Computed values

- CuGaO8W2 [C2/c, #15]: r²SCAN formation energy per atom -2.02 eV per atom
- F6NpPb [Fm-3m, #225]: r²SCAN V/N 24.7 Å³ per atom
- F6GaInSn [P3m1, #156]: r2SCAN+rVV10 formation energy relative to the convex hull 80 meV atom⁻¹, cohesive energy of the solid 4.10 eV per atom, calculated density 4.95 g/cm3, SOC-corrected formation energy -2.488 eV per atom
- C4H8MnN2O6 [C2/c, #15]: r2SCAN+U+rVV10 shifted to the HSE06 gap refractive index in the long-wavelength limit 1.59, high-frequency dielectric constant 2.53, RI at 589 nm 1.61, static electronic birefringence 0.226, birefringence Δn at 589 nm 0.240, V_d 47
- Cu6Pd5Pt [C2/m, #12]: r²SCAN D(E_F) with spin-orbit interaction 0.43 per eV per atom
- BiPSe4 [C2/c]: HSE06 computed smallest direct gap 1.40 eV, computed energy gap including spin-orbit interaction 1.03 eV, computed min. direct gap (incl. SOC) 1.26 eV
- C16H14FeN6S4 [P-1]: r2SCAN+rVV10 spontaneous magnetization 0.097 T
- F6KSrZn [Imma, #74]: r2SCAN shifted to the HSE06 gap refractive index in the long-wavelength limit 1.73, high-frequency dielectric constant 2.98, RI at 589 nm 2.32, static electronic birefringence 0.480, birefringence Δn at 589 nm 1.260, threshold energy for direct absorption of 1 per micrometer 2.04 eV
- Cu3Se3TaTe [R3m, #160]: r2SCAN shifted to the HSE06 gap ordinary refractive index at 589 nm 2.96, n (E ∥ c, λ = 589 nm) 3.05
- CaInNY2 [P4/mmm, #123]: r²SCAN plasma frequency 0.98 eV, rms electron group velocity at E_F 3.64 ×10⁵ m/s, resistivity–mean free path product (ρλ) 205 ×10⁻¹⁶ Ω m², smallest principal plasma frequency 0.87 eV, Drude plasma energy (maximum over directions) 1.16 eV, ρ × λ (best axis) 159 ×10⁻¹⁶ Ω m²
- BaO5Y2Zn [Pnma, #62]: r2SCAN shifted to the HSE06 gap threshold energy for direct absorption of 1 per micrometer 5.38 eV, computed absorption onset energy minus bandgap 0.67 eV, threshold energy for direct absorption of 10 per micrometer 6.07 eV, α_dir(589 nm) 0.00 per μm, ideal solar conversion efficiency of a 0.5 micron thick PV cell without phonon-assisted absorption 0.0 %
- Cs3NbSe4 [Pnma, #62]: r2SCAN+rVV10 shifted to the HSE06 gap threshold energy for direct absorption of 1 per micrometer 3.06 eV, computed absorption onset energy minus bandgap 0.11 eV, threshold energy for direct absorption of 10 per micrometer 3.21 eV, α_dir(589 nm) 0.00 per μm, ideal solar conversion efficiency of a 0.5 micron thick PV cell without phonon-assisted absorption 3.8 %
- LaNi2PN [Cmcm]: r²SCAN computed energy gap 0.00 eV
- Ca3ZnAl [Cmcm]: r²SCAN bulk modulus B_0 29 GPa
- Co2U [Fd-3m, #227]: r²SCAN computed energy gap including spin-orbit interaction 0.00 eV; vs experimental value: band gap 0 eV (a metal, no gap)
- Ba2BiO6Ta [C2/m, #12]: r²SCAN V/N 15.8 Å³ per atom